Rb₂TaSBr₅ [I4mm, tetragonal] was studied in r²SCAN, where its electron effective mass equals 1.34 mₑ.

trivanadium tetrasulfide [P6₃/m, hexagonal] was studied in optB88-vdW, where its electronic DOS in a window of about ±0.4 eV centered on the Fermi energy equals 0.582 states/eV per atom.

The (001) surface plane of ScMnSi [P4/nmm, tetragonal] (13.3 Å slab) was studied in r²SCAN (remark: doubtful: it includes the strain energy of another functional's geometry), where its γ_surf equals 1.07 J/m².

NbSe4 [C2/c] was studied in HISS (remark: doubtful: the cell's symmetry or starting geometry may have kept it from a lower structure), where its electronic DOS in a window of about ±0.4 eV centered on the Fermi energy equals 0.172 states/eV per atom.

A (10-10) surface slab of Pd₆InBi₂ (thickness ≈ 13 Å, indices referred to the ordered cell, Ag substituted for the outermost Pd) was studied in SCAN+rVV10, where its electronic DOS in a window of about ±0.2 eV centered on the Fermi energy equals 0.436 states/eV per atom.

Within MACE-MPA-0 (machine-learned potential), the (100) surface plane of CrIr₂Rh [I-4m2, tetragonal] (7.5 Å slab) is found to have a γ_surf of 2.51 J/m².

The (001) surface plane of ScNi₈P₂ [C2/m, monoclinic] (6.7 Å slab) was studied in GGA-PBEsol, where its electron work function equals 4.73 eV.

BaLaZn4 [P6/mmm] was studied in vdW-DF3-opt2, where its electronic DOS in a window of about ±0.4 eV centered on the Fermi energy equals 0.800 states/eV per atom.

Within r²SCAN, the neutral Ge vacancy (V(Ge)) (site 1 of 2) in ordered Sn₀.₂₅Ge₀.₇₅O₂ [P2/m, monoclinic] (48-atom cell, chemical potentials of the pure elements) is found to have an energy of formation of 12.38 eV.

The (110) surface plane of Sn₂OFBr [Cmme, orthorhombic] (5.1 Å slab) was studied in LDA, where its electron affinity (EA) equals 2.88 eV.

A (11-20) film of RbRuF6 (about 8 Å thick) was studied in GGA-PBEsol, where its magnetic moment equals 0.38 Bohr magnetons per atom.

Within r²SCAN, a neutral Sr interstitial (Srᵢ) in Sr₄SnO₆ [R-3c, rhombohedral] (44-atom host supercell) is found to have a calculated maximum gap around the Fermi energy of 2.019 eV and a calculated energy gap between occupied and unoccupied states of 2.019 eV.

Measurements on Zr (α (hcp), P63/mmc) find a mean surface energy of 1.9 J/m². Within PET-OMAD-S (machine-learned potential), the (110) surface plane of zirconium [Fm-3m, cubic] (7.9 Å slab) is found to have a γ_surf of 1.74 J/m².

ordered Li₂MgSnSe₀.₅S₃.₅ [P1, triclinic] was studied in r²SCAN, where its calculated bandgap energy equals 2.93 eV.

Experiment gives YCuO2 (phase not stated) an optical gap of 3.5 eV. 2H-YCuO₂ was studied in SOGGA11, where its calculated bandgap energy equals 2.47 eV.

The (11-20) surface plane of Rb₄BeP₂ [R-3m, rhombohedral] (14.4 Å slab) was studied in HSE, where its γ_surf equals 0.29 J/m².

A neutral N vacancy (site 2 of 4) in Sc4InAlN6 [P2/m] (24-atom cell) was studied in r²SCAN, where its mean radial shift ⟨Δr⟩ of the defect's first neighbours (negative if inward) equals 0.058 Å and its maximum host-atom displacement equals 0.324 Å.

The (110) surface plane of potassium tetrafluoropalladate(II) [C2/m, monoclinic] (15.0 Å slab) was studied in GGA-PBEsol, where its ionization potential (IP) equals 4.62 eV.

A substitutional Cl impurity at the O site (Cl(O)) (4-fold site) in KCrS₂O₈ [P-3, trigonal] (substituted fraction x = 1/24) was studied in r²SCAN+rVV10, where its total spin moment m_s of the cell equals 10 μB and its maximum site-projected spin moment equals 2.592 μB.

Within HSEsol, the neutral Se vacancy (V(Se)) (site 3 of 4) in ordered Sn₀.₂₅Ge₀.₂₅Si₀.₅Se₂ [C2, monoclinic] (48-atom host supercell) is found to have a calculated maximum gap around the Fermi energy of 2.340 eV and a calculated energy gap between occupied and unoccupied states of 2.340 eV.

A substitutional Be impurity at the Si site (Be(Si)) in ε-FeSi-type nickel monosilicide (Be doping level: 12.5%) was studied in HSE, where its electronic DOS in a window of about ±0.4 eV centered on the Fermi energy equals 0.171 states/eV per atom.

Within r²SCAN+rVV10+SOC, the (10-10) surface plane of HfPdSi [P-62m, hexagonal] (13.2 Å slab) (remark: doubtful: it includes the strain energy of another functional's geometry) is found to have a γ_surf of 2.32 J/m².

Within PET-MAD-S 1.6 (machine-learned potential), V₃Rh₂ [I4/mmm, tetragonal] (remark: without LO-TO splitting) is found to have a maximum zone-center phonon frequency (no LO-TO splitting) of 319 cm^-1.

MgZnSiO₄ [Cm, monoclinic] was studied in WC, where its electron effective mass equals 0.35 mₑ.

Within PET-OMat-S (machine-learned potential), Sc₂FeCo₃ [P6₃/mmc, hexagonal] is found to have a single-crystal elastic constant C44 of 38.27 GPa, a Poisson's ratio (Voigt–Reuss–Hill average) of 0.321, a longitudinal sound velocity v_l (polycrystalline) of 5.042 km s⁻¹, a polycrystalline transverse sound velocity of 2.591 km s⁻¹ and an elastic Debye temperature θ_D of 359.4 K.

Within HISS, HgZn₂S₃ [P3m1, trigonal] is found to have a calculated smallest valence-to-conduction band gap at the same k-point of 2.161 eV.

Ca₂Pd₃Ga [R-3m, rhombohedral] was studied in GGA-PBEsol, where its electronic DOS in a window of about ±0.4 eV centered on the Fermi energy equals 0.382 states/eV per atom, its G_VRH equals 39.27 GPa, its VRH Young's modulus equals 104.0 GPa, its single-crystal elastic constant C11 equals 169.2 GPa, its single-crystal elastic constant C12 equals 58.83 GPa and its single-crystal elastic constant C13 equals 63.55 GPa.

Within r²SCAN, Ti₂MoAl₅ [P4/mmm, tetragonal] is found to have an electronic DOS in a window of about ±0.4 eV centered on the Fermi energy of 0.610 states/eV per atom.

ordered In₀.₇₅Al₀.₂₅As₀.₅Sb₀.₅ [R3m, rhombohedral] was studied in SevenNet-l3i5+D3(BJ) (machine-learned potential), where its bulk modulus B equals 49 GPa.

Within GGA-PBEsol, a substitutional Sr impurity at the K site (Sr(K)) in KAs₂ [C2/m, monoclinic] (substituted fraction x = 1/12) is found to have an energy of substitution of -0.19 eV.

Within GAM, the neutral Ga vacancy (V(Ga)) in a sheet of GaAlSe₃ (30-atom host supercell) (remark: doubtful) is found to have an ionization potential (IP) of 5.29 eV.

ordered In₀.₂Ga₀.₈As₀.₂Sb₀.₈ [Imm2, orthorhombic] was studied in PET-MAD-S 1.6 (machine-learned potential), where its elastic Debye temperature θ_D equals 249.3 K.